According to GGA-PBEsol, ZrO₂ in the tetragonal P42/nmc structure with Ga replacing 6.25% of the cations, charge-balanced by vacancies on 1.56% of the O sites (Zr₃₀Ga₂O₆₃ SQS supercell, one configuration, matched to the polar phase's (111) plane at -1% biaxial strain, own lowest-energy orientation) (remark: not checked against measurements) has an orientationally averaged ε∞ of 5.48.

According to r²SCAN, titanium-doped Hf₀.₅Zr₀.₅O₂ in the polar Pca2_1 phase, Ti on 12.5% of cation sites (relaxed lattice parameters and positions (zero stress), one Hf₁₄Zr₁₄Ti₄O₆₄ SQS, no configurational averaging) (remark: not checked against measurements) has an orientationally averaged ε∞ of 5.10.

At the r2SCAN+rVV10 level, P21/c monoclinic ZrO₂ with 3.12% Al and 3.12% Y cation-site substitution and 1.56% compensating O-site vacancies (relaxed lattice parameters and positions (zero stress), one Zr₃₀AlYO₆₃ SQS, no configurational averaging) (remark: not checked against measurements) shows an orientationally averaged ε∞ of 4.80.